First-principles data

The adsorbed product of the step O-SiH3* + H2O2 → O-SiH2(OOH)* + H2 (earlier: SiH3(NiPr2) binds at O-H and loses NiPr2 as HNiPr2) on α-cristobalite SiO2(101) surface with 4.9 single silanol groups per nm² (adsorbate coverage of 0.61 per nm²) was studied in r2SCAN on r2SCAN+rVV10 geometries (remark: the product may have lower forms), where its vacuum-level shift upon adsorption (vs. the adsorbate-free surface) equals 0.12 eV.

Intact adsorbed benzaldehyde on hydroxylated (0001) surface of α-Al2O3 with a bridging OH density of 15.3 nm⁻² (adsorbate coverage of 0.73 per nm²) was studied in r2SCAN on r2SCAN+rVV10 geometries, where its vacuum-level shift upon adsorption (vs. the adsorbate-free surface) equals 0.05 eV.